We ran DFT (PBEsol) on monoclinic Ge2STe (Cm) (+0.5% biaxial strain parallel to (100)) and found that its distance from Ge to its farthest first-shell neighbor is 3.132 Å and its relative change in the (100) interplanar spacing is -0.533 %.